According to r²SCAN, the random-alloy phase of AgxCu1−xAlO2 (x = 0.733) [R-3m, rhombohedral] has a V/N of 10.7 Å3/atom.
At the r²SCAN level, a random alloy of Lu1.5Gd0.5O3 [Ia-3] shows a V/N of 14.3 Å3/atom.
According to r²SCAN, the random-alloy phase of MgSi(P1−xAsx)2 (x = 0.25) [I-42d, tetragonal] has a V/N of 21.4 Å3/atom.
At the r2SCAN+rVV10 level, a random alloy of Mg0.5Zn0.5Se [P63mc] shows a V/N of 24.2 Å3/atom.
At the r2SCAN+U level, the random-alloy phase of LuxY1−xNiO3 (x = 0.25) [Pnma, orthorhombic] shows a V/N of 10.5 Å3/atom.
According to r²SCAN, the random-alloy phase of FeSnZr [I4/mcm, tetragonal] (remark: The cell didn't keep the structure that is given, since it was strained by 4%, so its values are those of a distorted form) has a V/N of 18.9 Å3/atom.
At the r2SCAN+rVV10 level, BiSbO3 [Pnnm, orthorhombic] shows a V/N of 17.5 Å3/atom.
According to r²SCAN, the random-alloy phase of Hf(Mn1−xAlx)2 (x = 0.25) [P6_3/mmc, hexagonal] has a V/N of 16.3 Å3/atom.
According to r2SCAN+rVV10, PaCCl [C2/m, monoclinic] has a V/N of 19.9 Å3/atom.
According to r2SCAN+rVV10, Ba2RuIrGe2 [P-4m2, tetragonal] has a V/N of 25.7 Å3/atom.
According to r²SCAN, the random-alloy phase of NiRhGe [Pnma, orthorhombic] has a V/N of 12.9 Å3/atom.
At the r²SCAN level, La4Ge3S12 [R3c] shows a V/N of 23.8 Å3/atom.
According to r²SCAN, a random alloy of LaCu1.5Pd0.5Si2 [I4/mmm] has a V/N of 17.4 Å3/atom.
At the r²SCAN level, Mo2As3 [C2/m, monoclinic] shows a V/N of 17.4 Å3/atom.
At the r2SCAN+U level, the random-alloy phase of Bi2Fe3.5Al0.5O9 [Pbam, orthorhombic] shows a V/N of 13.4 Å3/atom.
According to r2SCAN+U, Sr3CoIrO6 [C2/c, monoclinic] has a V/N of 13.5 Å3/atom.
According to r²SCAN, the random-alloy phase of TixTa1−xC (x = 0.733) [Fm-3m, cubic] has a V/N of 10.4 Å3/atom.
According to r²SCAN, MgNi4O5(O2)2 [P2/c, monoclinic] has a V/N of 12.2 Å3/atom.
At the r2SCAN+rVV10 level, Ca2LaN2 [R-3m, rhombohedral] shows a V/N of 22.0 Å3/atom.
At the r²SCAN level, ordered Hf0.5Zr0.5O2 [P2_1, monoclinic] shows a V/N of 11.3 Å3/atom.
At the r²SCAN level, a random alloy of ZrFe0.25Co0.75Si [Pnma] shows a V/N of 14.9 Å3/atom.
According to r²SCAN, Ag2Cu(NO3)4 [P-1, triclinic] has a V/N of 12.6 Å3/atom.
According to r2SCAN+rVV10, GdOAt [P4/nmm] has a V/N of 25.3 Å3/atom.
According to r2SCAN+rVV10, BaSr3Pd [I4mm, tetragonal] has a V/N of 46.8 Å3/atom.